Calculated properties

| Crystal | System | Method | Remark | ΔG at 25 °C from the lower to the upper of the two points defining the ωB97M-V barrier [kJ mol⁻¹] |
|---|---|---|---|---|
| wet-etch step in which aqueous F⁻ breaks the B-N bond of the SiBN cluster model B(OH)2-NHSiH3 | 3 extra explicit H2O, [etchant] = 1 M, associative pathway | B3LYP-D4/C-PCM | this method missed its lab check | 76.8 |